First-principles data

compound	case	method	remark	result
single gold adatom on suspended monolayer WS₂ (1H polytype) without defects	transition state for permeation through the layer	r2SCAN+rVV10	-	normal distance to the central plane of the 2D layer 0.00 Å; QTAIM charge of Au -0.22 e; atomic moment of gold by Hirshfeld analysis 0.08 μ_B; net spin moment 1 μ_B; r_min(Au–S) 2.36 Å; r_min(Au–W) 2.42 Å
isolated K atom on suspended single-layer h-BN containing a hexavacancy whose 6 edge atoms are each passivated by one H	transition state for permeation through the layer	r2SCAN+rVV10	-	normal distance to the central plane of the 2D layer 0.06 Å; QTAIM charge of K 0.77 e; atomic moment of potassium by Hirshfeld analysis 0.17 μ_B; net spin moment 1 μ_B; r_min(K–H) 2.30 Å; r_min(K–B) 2.80 Å
one Ir atom on a free-standing octahedral (1T) TiS₂ monolayer missing one S atom from the upper face and a nearest S atom from the lower face	transition state for permeation through the layer	r2SCAN+rVV10	-	normal distance to the central plane of the 2D layer 0.86 Å; QTAIM charge of Ir -0.64 e; atomic moment of iridium by Hirshfeld analysis 0.24 μ_B; net spin moment 2.99 μ_B; r_min(Ir–Ti) 2.37 Å; r_min(Ir–S) 2.39 Å
one Au atom on free-standing graphene with a single C vacancy, at 2% biaxial tension	where it lands	r2SCAN+rVV10	this method missed its lab check	normal distance to the central plane of the 2D layer 1.37 Å
one Rh atom on a free-standing octahedral (1T) PtSe₂ monolayer missing one Se atom from the upper face and a nearest Se atom from the lower face	transition state for permeation through the layer	r2SCAN+rVV10	-	normal distance to the central plane of the 2D layer 0.38 Å; QTAIM charge of Rh 0.22 e; atomic moment of rhodium by Hirshfeld analysis 0.83 μ_B; net spin moment 1 μ_B; r_min(Rh–Pt) 2.37 Å; r_min(Rh–Se) 2.77 Å
one Sn atom on a free-standing 1H-MoS₂ monolayer with an S tetravacancy, two adjacent sites vacant in both the top and bottom faces	at its adsorption site	r2SCAN+rVV10	this method missed its lab check	normal distance to the central plane of the 2D layer 2.37 Å
one Cu atom on free-standing monolayer 1H-MoTe2 with one Mo vacancy	where it lands	r2SCAN+rVV10	this method missed its lab check	normal distance to the central plane of the 2D layer 0.00 Å
one Ir atom on free-standing monolayer 1H-MoTe2 with one Mo vacancy	where it lands	r2SCAN+rVV10	this method missed its lab check	normal distance to the central plane of the 2D layer 2.54 Å
Fe adatom on freestanding O-doped divacancy graphene with 4 O atoms substituted at the vacancy edge	at the global minimum of the potential energy surface	r2SCAN+rVV10	a lower state that displaces an atom of the sheet isn't counted	normal distance to the central plane of the 2D layer 0.18 Å; QTAIM charge of Fe 1.26 e; atomic moment of iron by Hirshfeld analysis 3.50 μ_B; net spin moment 4 μ_B; r_min(Fe–O) 1.88 Å; r_min(Fe–C) 1.98 Å
lone Co atom on a substrate-free pristine GaSe single layer	transition state for permeation through the layer	r2SCAN+rVV10	-	normal distance to the central plane of the 2D layer 3.01 Å; QTAIM charge of Co 0.31 e; atomic moment of cobalt by Hirshfeld analysis 1.26 μ_B; net spin moment 1 μ_B; r_min(Co–Ga) 2.12 Å; r_min(Co–Se) 2.30 Å
one W atom on free-standing pristine graphene	where it lands	r2SCAN+rVV10	this method missed its lab check	normal distance to the central plane of the 2D layer 2.35 Å
Mo single atom on suspended monolayer h-BN containing a four-atom vacancy cluster (B + 3 nearest neighbours)	at its adsorption site	r2SCAN+rVV10	this method missed its lab check	normal distance to the central plane of the 2D layer 0.00 Å
single In atom on suspended monolayer h-BN with a B monovacancy, 2% biaxial tension applied	transition state for permeation through the layer	r2SCAN+rVV10	-	normal distance to the central plane of the 2D layer 0.05 Å; QTAIM charge of In 1.61 e; atomic moment of indium by Hirshfeld analysis 0.00 μ_B; net spin moment 0 μ_B; r_min(In–N) 1.92 Å; sheet distortion energy (E_dist) 1.28 eV
single Ca atom on unsupported 1H-phase WS₂ monolayer with one W atom removed	at the global minimum of the potential energy surface	r2SCAN+rVV10	-	normal distance to the central plane of the 2D layer 0.01 Å; QTAIM charge of Ca 1.34 e; atomic moment of calcium by Hirshfeld analysis 0.10 μ_B; net spin moment 2 μ_B; r_min(Ca–S) 2.62 Å; r_min(Ca–W) 3.29 Å
one W atom on free-standing monolayer h-BN with a single B vacancy	at the transition state for passing through	r2SCAN+rVV10	-	normal distance to the central plane of the 2D layer 0.07 Å; QTAIM charge of W 1.53 e; atomic moment of tungsten by Hirshfeld analysis 0.68 μ_B; net spin moment 1 μ_B; r_min(W–N) 1.86 Å; r_min(W–B) 2.43 Å
one Rh atom on free-standing monolayer h-BN with a six-atom hole (one ring) whose 6 rim atoms each carry one H	at its deepest site	r2SCAN+rVV10	-	normal distance to the central plane of the 2D layer 0.74 Å; QTAIM charge of Rh -0.04 e; atomic moment of rhodium by Hirshfeld analysis 0.83 μ_B; net spin moment 1 μ_B; r_min(Rh–H) 1.59 Å; r_min(Rh–B) 2.06 Å
one Pd atom on a free-standing 1H-MoS₂ monolayer with an S tetravacancy, two adjacent sites vacant in both the top and bottom faces	transition state for permeation through the layer	r2SCAN+rVV10	-	normal distance to the central plane of the 2D layer 0.26 Å; QTAIM charge of Pd -0.58 e; atomic moment of palladium by Hirshfeld analysis 0.01 μ_B; net spin moment 0 μ_B; r_min(Pd–Mo) 2.33 Å; sheet distortion energy (E_dist) 2.99 eV
isolated Na atom on suspended single-layer h-BN containing a hexavacancy whose 6 edge atoms are each passivated by one H	at its adsorption site	r2SCAN+rVV10	this method missed its lab check	normal distance to the central plane of the 2D layer 3.14 Å
one Sb atom on free-standing pristine hexagonal bilayer SiO2	at the transition state for passing through	r2SCAN+rVV10	the top is a crossing of two electronic states	normal distance to the central plane of the 2D layer 1.59 Å; QTAIM charge of Sb 0.14 e; atomic moment of antimony by Hirshfeld analysis 0.58 μ_B; net spin moment 3 μ_B; r_min(Sb–O) 2.66 Å; r_min(Sb–Si) 3.08 Å
single Ru atom on freestanding 1H-WSe₂ monolayer with an Se divacancy formed by removing the top and bottom Se atoms of one column	transition state for permeation through the layer	r2SCAN+rVV10	-	normal distance to the central plane of the 2D layer 0.00 Å; QTAIM charge of Ru -0.46 e; atomic moment of ruthenium by Hirshfeld analysis 1.03 μ_B; net spin moment 2 μ_B; r_min(Ru–W) 2.29 Å; sheet distortion energy (E_dist) 4.31 eV
one Zr atom on free-standing graphene with a single C vacancy whose 3 rim atoms are replaced by N	at the transition state for passing through	r2SCAN+rVV10	-	normal distance to the central plane of the 2D layer 1.34 Å; QTAIM charge of Zr 1.75 e; r_min(Zr–N) 1.91 Å; r_min(Zr–C) 2.57 Å; sheet distortion energy (E_dist) 4.44 eV
lone Pd atom on free-standing graphene with a 4-vacancy cluster comprising one C site and its three adjacent sites	at its adsorption site	r2SCAN+rVV10	this method missed its lab check	normal distance to the central plane of the 2D layer 0.00 Å
lone Sr atom on a substrate-free pristine GaS single layer	at the global minimum of the potential energy surface	r2SCAN+rVV10	-	normal distance to the central plane of the 2D layer 4.07 Å; QTAIM charge of Sr 1.56 e; atomic moment of strontium by Hirshfeld analysis 0.00 μ_B; net spin moment 0 μ_B; r_min(Sr–S) 2.71 Å
single Ca adatom on free-standing pristine graphene	transition state for permeation through the layer	r2SCAN+rVV10	-	normal distance to the central plane of the 2D layer 0.06 Å; QTAIM charge of Ca 1.37 e; atomic moment of calcium by Hirshfeld analysis 0.00 μ_B; net spin moment 0 μ_B; r_min(Ca–C) 2.14 Å; sheet distortion energy (E_dist) 14.64 eV
single hafnium adatom on suspended monolayer TaS₂ (1H polytype) without defects	transition state for permeation through the layer	rev-vdW-DF2	-	normal distance to the central plane of the 2D layer 0.51 Å; QTAIM charge of Hf 1.68 e; atomic moment of hafnium by Hirshfeld analysis 0.00 μ_B; net spin moment 0 μ_B; r_min(Hf–S) 2.35 Å; r_min(Hf–Ta) 2.82 Å
one Li atom on free-standing monolayer graphene with a pore from four removed atoms (one C and its three nearest neighbours) edged by 6 atoms each bearing one H	at its adsorption site	r2SCAN+rVV10	this method missed its lab check	normal distance to the central plane of the 2D layer 1.41 Å
single Ta atom on unsupported 1H-phase MoTe₂ monolayer with one Mo atom removed	transition state for permeation through the layer	r2SCAN+rVV10	-	normal distance to the central plane of the 2D layer 2.20 Å; QTAIM charge of Ta 1.06 e; atomic moment of tantalum by Hirshfeld analysis 1.62 μ_B; net spin moment 3 μ_B; r_min(Ta–Te) 2.58 Å; sheet distortion energy (E_dist) 1.44 eV
Ta single atom on suspended monolayer h-BN containing a four-atom vacancy cluster (B + 3 nearest neighbours)	at its adsorption site	r2SCAN+rVV10	this method missed its lab check	normal distance to the central plane of the 2D layer 0.23 Å
one Na adatom on free-standing monolayer 1H-MoS₂ with three vacant S columns around one ring	at its adsorption site	r2SCAN+rVV10	this method missed its lab check	normal distance to the central plane of the 2D layer 2.82 Å
one Ru atom on unsupported monolayer h-BN with a hole formed by removing one N and its three neighbours, its 6 rim atoms each bonded to one H	at its adsorption site	r2SCAN+rVV10	this method missed its lab check	normal distance to the central plane of the 2D layer 1.80 Å
one Cu atom on free-standing pristine monolayer 1T-HfS2	at the transition state for passing through	r2SCAN+rVV10	-	normal distance to the central plane of the 2D layer 0.38 Å; QTAIM charge of Cu 0.29 e; r_min(Cu–S) 2.12 Å; r_min(Cu–Hf) 2.45 Å; sheet distortion energy (E_dist) 2.61 eV
single Al atom on unsupported 1H-phase TaS₂ monolayer with one Ta atom removed	transition state for permeation through the layer	rev-vdW-DF2	-	normal distance to the central plane of the 2D layer 0.13 Å; QTAIM charge of Al 2.19 e; atomic moment of aluminum by Hirshfeld analysis 0.00 μ_B; net spin moment 0 μ_B; r_min(Al–S) 2.38 Å; sheet distortion energy (E_dist) 0.75 eV